DFT results

When Ni_{Bi} in tetragonal scheelite bismuth vanadate (on 1 of 4 sublattice sites) is calculated with r²SCAN (remark: doubtful: the moment doesn't fit the electron count, so bands are partly filled on this k-mesh), the net spin moment of the cell is 2.593 μB and the largest spin moment on one atom is 1.687 μB.
When Re_{W} in rhombohedral Ba₃W₂O₉ (R3̄c) (on 1 of 4 sublattice sites) is calculated with r²SCAN, the net spin moment of the cell is 1 μB.
When Fe substituting for Se (site 2 of 2) in beta-SeO2 (Pmc21) (1 in 8) is calculated with r2SCAN-L, the net spin moment of the cell is 4 μB and the largest spin moment on one atom is 2.949 μB.
When Pd_{Ir} in cubic IrCoGa₂ (Fm3̄m) (on 1 of 8 sublattice sites) is calculated with BEEF-vdW (remark: doubtful), the net spin moment of the cell is 3.204 μB.
When Pb_{Cu} in stannite copper cobalt tin selenide (on 1 of 8 sublattice sites) is calculated with r2SCAN+rVV10 (remark: doubtful), the net spin moment of the cell is 0.003 μB and the largest spin moment on one atom is 2.252 μB.
We ran PBEsol on Cd_{Li} in cubic LiCl (lithium chloride) (F4̄3m) (on 1 of 27 sublattice sites) and found that its net spin moment of the cell is 1 μB and its largest spin moment on one atom is 0.333 μB.
We ran HSE06 on Br_{O} (next to 1 Mg and 3 Nb) in trigonal Mg₃Nb₆O₁₁ (P3̄m1) (on 1 of 22 sublattice sites) (remark: doubtful) and found that its net spin moment of the cell is 0.500 μB and its largest spin moment on one atom is 0.058 μB.
We ran LDA on Oᵢ⁰ in trigonal SrRuIrO₆ (P312) (27-atom supercell) and found that its net spin moment of the cell is 2.997 μB and its largest spin moment on one atom is 0.912 μB.
When Hᵢ⁰ in tetragonal Al₂CO (aluminum monoxycarbide) (I4̄2d) (32-atom supercell) is calculated with r²SCAN (remark: doubtful), the net spin moment of the cell is 0.258 μB and the largest spin moment on one atom is 0.005 μB.
When Va_{V}⁰ in rhombohedral VMoF₆ (R3̄) (32-atom supercell) is calculated with PBEsol+U, the net spin moment of the cell is 15 μB and the largest spin moment on one atom is 2.441 μB.
When v_{Si}⁰ in monoclinic MgZrSi₂O₇ (C2) (33-atom supercell) is calculated with PBEsol+SOC, the net spin moment of the cell is 3.999 μB, the largest spin moment on one atom is 0.709 μB and the largest orbital moment on one atom, in size is 0.005 μB.
We ran r²SCAN on As_{S} (site 2 of 3) in monoclinic Cd₅S₃Te₂ (Cm) (on 1 of 9 sublattice sites) (remark: doubtful: the moment doesn't fit the electron count, so bands are partly filled on this k-mesh) and found that its net spin moment of the cell is 0.555 μB and its largest spin moment on one atom is 0.146 μB.
When In_{Pb} in rhombohedral Rb₄PbBr₆ (R3̄c) (on 1 of 4 sublattice sites) is calculated with LDA, the net spin moment of the cell is 1 μB and the largest spin moment on one atom is 0.493 μB.
We ran rev-vdW-DF2 on v_{Se}⁰ (site 4 of 4) in trigonal Hf₂ZrS₂Se₄ (P3m1) (36-atom supercell) (remark: doubtful: the moment doesn't fit the electron count, so bands are partly filled on this k-mesh) and found that its net spin moment of the cell is 1.446 μB and its largest spin moment on one atom is 0.214 μB.
We ran PBEsol on Ca substituting for La in LaY2AlO6 (Pmn21) (1 in 4) and found that its net spin moment of the cell is 1 μB and its largest spin moment on one atom is 0.254 μB.
When C substituting for O (site 4 of 5) in CaGe2O5 (P-1) (10% C) is calculated with r2SCAN+D3(BJ)-ATM, the net spin moment of the cell is 2 μB and the largest spin moment on one atom is 1.071 μB.
We ran r2SCAN+D4 on a neutral Cs vacancy (next to 2 As, 4 Ca, 4 Cs and 4 P) in Cs2Ca2PAs (P4mm) (48-atom cell) and found that its net spin moment of the cell is 1 μB and its largest spin moment on one atom is 0.061 μB.
When Ga_{Te}⁰ (site 2 of 3) in monoclinic Ga₄Se₃Te₃ (Cm) (30-atom supercell) is calculated with HSE06 (remark: doubtful: a missing or small moment may come from starting with too little spin, or none), the net spin moment of the cell is 0.000 μB and the largest spin moment on one atom is 0.000 μB.
When Cd_{Sn} in orthorhombic Sr₂SnO₄ (strontium orthostannate) (Cmce) (on 1 of 4 sublattice sites) is calculated with r²SCAN, the net spin moment of the cell is 2 μB and the largest spin moment on one atom is 0.313 μB.
When v_{Cl}⁰ in tetragonal Rb₂ZrClBr₅ (I4mm) (36-atom supercell) is calculated with r²SCAN, the net spin moment of the cell is 1 μB and the largest spin moment on one atom is 0.388 μB.
We ran r2SCAN+rVV10 on Ir substituting for Ni in BaNiO2 (Cmcm) (1 in 8) and found that its net spin moment of the cell is 1 μB and its largest spin moment on one atom is 0.378 μB.
When V substituting for Ti in TiCo4Au (F-43m) (1 in 4) is calculated with r²SCAN (remark: doubtful: two programs disagree under PBEsol), the net spin moment of the cell is 22.02 μB.
We ran AM05 on Cd_{B} in monoclinic CsBC₄N₄ (C2/c) (on 1 of 4 sublattice sites) and found that its net spin moment of the cell is 1 μB and its largest spin moment on one atom is 0.126 μB.
When v_{O}⁰ in cubic Ba₂ScTiO₆ (Fm3̄m) (30-atom supercell) is calculated with HSE12, the net spin moment of the cell is 1 μB and the largest spin moment on one atom is 0.162 μB.
We ran HSE03 on Fe_{Mn} in tetragonal MnAg₃Se₄ (I4̄2m) (on 1 of 4 sublattice sites) and found that its net spin moment of the cell is 9.394 μB and its largest spin moment on one atom is 3.895 μB.
When a neutral Ca-on-Fe antisite in CaFeO2Cl (C2/m) (30-atom cell) is calculated with GAM (remark: not the ground state), the net spin moment of the cell is 24 μB and the largest spin moment on one atom is 3.969 μB.
When Hᵢ⁰ in β2-Na₂ThF₆ (27-atom supercell) is calculated with TASK, the net spin moment of the cell is 1 μB and the largest spin moment on one atom is 0.457 μB.
We ran r2SCAN+D3(BJ)-ATM on v_{Zn}⁰ (site 1 of 5) in trigonal MgZn₅S₃Te₃ (P3m1) (36-atom supercell) (remark: doubtful) and found that its net spin moment of the cell is 0.325 μB and its largest spin moment on one atom is 0.056 μB.
We ran rVV10 on As_{S} (site 1 of 5) in monoclinic Sn₃Pt₂S₁₀ (C2/m) (on 1 of 30 sublattice sites) (remark: doubtful) and found that its net spin moment of the cell is 0.444 μB and its largest spin moment on one atom is 0.087 μB.
When a neutral Rh vacancy in LiZrRhSn (F-43m) (32-atom cell) is calculated with rVV10, the net spin moment of the cell is 0.971 μB and the largest spin moment on one atom is 0.056 μB.
When v_{Te}⁰ (site 2 of 2) in rhombohedral Pb₈S₃SeTe₄ (R3̄m) (32-atom supercell) is calculated with SCAN, the net spin moment of the cell is 0.000 μB and the largest spin moment on one atom is 0.000 μB.
When Ba_{La} in orthorhombic KLaTi₂O₆ (Imm2) (on 1 of 4 sublattice sites) is calculated with r2SCAN+D3(BJ) (remark: doubtful: the moment doesn't fit the electron count, so bands are partly filled on this k-mesh), the net spin moment of the cell is 0.666 μB and the largest spin moment on one atom is 0.045 μB.